First-principles data

DFT-r2SCAN predicts that CrGePO (No. 129) has an average Bader charge of Cr of 1.45 e, an average Bader charge of Ge of 0.52 e, an average Bader charge of P of -0.62 e and an average Bader charge of O of -1.35 e.

DFT-r2SCAN predicts that Sr3Sn2 (No. 96) has an average Bader charge of Sr of 1.28 e and an average Bader charge of Sn of -1.91 e.